{"formula": "HfZn2Al", "sg": "P4/mmm", "case": "(111) surface", "xc": "DFT-r2SCAN", "work function Φ [eV]": 4.20}
{"formula": "ScNb₂AlB₄(101̄4) surface", "sg": "P6₃/mmc, hexagonal", "xc": "DFT-r2SCAN", "work function Φ [eV]": 4.00}
{"formula": "YRu2", "sg": "P63/mmc", "case": "(10-10) surface", "xc": "DFT-r2SCAN", "work function Φ [eV]": 3.14}
{"formula": "TiCoP(1 1 2) surface", "sg": "Pnma, orthorhombic", "case": "no spin", "xc": "DFT-r2SCAN", "work function Φ [eV]": 4.27}
{"formula": "Sc2ON", "sg": "I41/amd", "case": "(101) surface", "xc": "DFT-r2SCAN", "work function Φ [eV]": 2.38}
{"formula": "HfMo₂O₆(1 1 1̄) surface", "sg": "P2₁/c, monoclinic", "xc": "DFT-r2SCAN", "work function Φ [eV]": 5.28}
{"formula": "LiCuAl(112̄0) surface", "sg": "P3̄m1, trigonal", "xc": "DFT-r2SCAN", "work function Φ [eV]": 3.65}
{"formula": "K₂Na₁₃(0 0 1) surface", "sg": "P4₂/mnm, tetragonal", "xc": "DFT-r2SCAN", "work function Φ [eV]": 2.60}
{"formula": "Ta₃Cd(0 0 1) surface", "sg": "C2/m, monoclinic", "xc": "DFT-r2SCAN", "work function Φ [eV]": 4.72}
{"formula": "LiSiB", "sg": "P-6m2", "case": "(0001) surface", "xc": "DFT-r2SCAN", "work function Φ [eV]": 3.02}
{"formula": "Mo₃Au₂Si₆(0 0 1) surface", "sg": "Immm, orthorhombic", "xc": "DFT-r2SCAN", "work function Φ [eV]": 4.93}
{"formula": "rocksalt YS(1 0 0) surface", "xc": "r2SCAN+rVV10", "work function Φ [eV]": 2.32}
{"formula": "WNiB", "sg": "Pnma", "case": "(101) surface, no spin", "xc": "DFT-PBEsol", "work function Φ [eV]": 5.10}
{"formula": "rocksalt AmTe(1 1 0) surface", "xc": "DFT-r2SCAN", "work function Φ [eV]": 3.14}
{"formula": "Sr₃Ge₂(1 1 0) surface", "sg": "P4/mbm, tetragonal", "xc": "DFT-r2SCAN", "work function Φ [eV]": 2.49}
{"formula": "Tb₃Pd₃Ga₈(0 1 0) surface", "sg": "Cmcm, orthorhombic", "xc": "DFT-r2SCAN", "work function Φ [eV]": 4.36}
{"formula": "A15 Mo3Sn", "sg": "Pm-3n", "case": "(210) surface", "xc": "DFT-PBEsol", "work function Φ [eV]": 4.40}
{"formula": "Pt₃Ga₂Si₄(1 0 0) surface", "sg": "C2/m, monoclinic", "xc": "DFT-r2SCAN", "work function Φ [eV]": 4.91}
{"formula": "Sc₂Fe₃Co(011̄5) surface", "sg": "R3̄m, rhombohedral", "xc": "DFT-r2SCAN", "work function Φ [eV]": 3.63}
{"formula": "NiGa₂(0 1 1) surface", "sg": "Immm, orthorhombic", "case": "no spin", "xc": "DFT-r2SCAN", "work function Φ [eV]": 4.30}
{"formula": "Ta₃Zn₂N₂(0001) surface", "sg": "P6₃/mmc, hexagonal", "xc": "DFT-r2SCAN", "work function Φ [eV]": 4.72}
{"formula": "Pt₃AlGeSi(2 0 1̄) surface", "sg": "P2₁/c, monoclinic", "xc": "DFT-r2SCAN", "work function Φ [eV]": 4.62}
{"formula": "Ni2CuZn2Si", "sg": "P4/mmm", "case": "(102) surface, no spin", "xc": "DFT-PBEsol", "work function Φ [eV]": 4.70}
{"formula": "NiIrSb2", "sg": "Pnnm", "case": "(120) surface, no spin", "xc": "r2SCAN+rVV10", "work function Φ [eV]": 4.77}
{"formula": "BaHf₂N₃(0001) surface", "sg": "P3̄m1, trigonal", "xc": "DFT-PBEsol", "work function Φ [eV]": 2.67}
{"formula": "Zr₂PbN(101̄0) surface", "sg": "P6₃/mmc, hexagonal", "xc": "DFT-r2SCAN", "work function Φ [eV]": 3.27}
{"formula": "Sc₈InS₄(1 1 0) surface", "sg": "I4/m, tetragonal", "xc": "DFT-r2SCAN", "work function Φ [eV]": 3.52}
{"formula": "InSb₂Se₆(202̄1) surface", "sg": "P3̄1m, trigonal", "xc": "r2SCAN+rVV10", "work function Φ [eV]": 5.02}
{"formula": "BaIrIn4", "sg": "Pmma", "case": "(012) surface", "xc": "DFT-r2SCAN", "work function Φ [eV]": 3.62}
{"formula": "Ti₃Si(202̄1) surface", "sg": "P6₃/mmc, hexagonal", "xc": "DFT-r2SCAN", "work function Φ [eV]": 4.09}
{"formula": "Nb3Ir", "sg": "Pm-3n", "case": "(110) surface", "xc": "DFT-r2SCAN", "work function Φ [eV]": 3.96}
{"formula": "Hf₂BBi₂(0001) surface", "sg": "P3̄m1, trigonal", "xc": "DFT-r2SCAN", "work function Φ [eV]": 4.69}